Calculated properties

bare TiN(100) slab, reaction [CH3O]* + Mo(CO)6 → [CH3O]Mo(CO)5* + CO at a full inhibitor layer of trimethoxy(phenyl)silane (bound by SiPh(OMe)3 → SiC8H11O2* + CH3O*; 1.1 per nm²), A = 1.78 nm², P = 10 Pa by transition-state theory on optB88-vdW//r2SCAN+rVV10 (remark: not checked against measurements; an unconfirmed saddle; with estimated vibrations) => log10(k/s⁻¹) from the adsorbed state at 250 °C -3.2